We ran r2SCAN+rVV10 on benzotriazole adsorbed on a free monolayer of MoS2 (coverage 0.72 per nm², intact) and found that its minimum non-bonding separation of adsorbate N from surface S is 3.27 Å.